Simulation summary

Within GAM, the Rb2VSe5(001) surface (C2) (14.8-Å-thick slab) (remark: not the ground state; doubtful: it includes the strain energy of another functional's geometry) is found to have a surface energy of 0.11 J m⁻².
Within HSE06 hybrid DFT, the ZnHfN2(11-20) surface (R-3m) (5.0-Å-thick slab) is found to have a surface energy of 1.57 J m⁻².
Within HSE06 hybrid DFT, the SrLaSi4(100) surface (I-4m2) (4.4-Å-thick slab) (remark: doubtful: it includes the strain energy of another functional's geometry) is found to have a surface energy of 1.01 J m⁻².
the MgPbSSe(11-20) surface (P-6m2) (8.0-Å-thick slab) was studied in DFT (PBEsol), where its surface energy equals 0.34 J m⁻².
the silver antimony sulfide(100) surface (Pnma) (12.4-Å-thick slab) was studied in r²SCAN+SOC (remark: doubtful: it includes the strain energy of another functional's geometry), where its surface energy equals 0.38 J m⁻².
Within r2SCAN meta-GGA, the Tl5F3Br2(010) surface (C2/m) (6.4-Å-thick slab) is found to have a surface energy of 0.15 J m⁻².
the Hf2Nb2CN2(100) surface (Imm2) (11.0-Å-thick slab) was studied in PET-OMat-S (machine-learned potential), where its surface energy equals 1.71 J m⁻².
the CaMgCu(100) surface (Pbcm) (17.1-Å-thick slab) was studied in DFT-LDA (remark: doubtful: it includes the strain energy of another functional's geometry), where its surface energy equals 0.74 J m⁻².
the VRu2Zn(110) surface (Fm-3m) (4.2-Å-thick slab) was studied in DFT (PBEsol), where its surface energy equals 2.44 J m⁻².
Within PET-OMat-S (machine-learned potential), the Sc2Se(100) surface (Pnma) (3.6-Å-thick slab) is found to have a surface energy of 0.83 J m⁻².
Within SevenNet-l3i5 (machine-learned potential), the W5Ir4Ni(110) surface (P4/mmm) (7.7-Å-thick slab) is found to have a surface energy of 2.49 J m⁻².
the Zr5Al3(101) surface (I4/mcm) (9.6-Å-thick slab) was studied in r2SCAN meta-GGA, where its surface energy equals 1.77 J m⁻².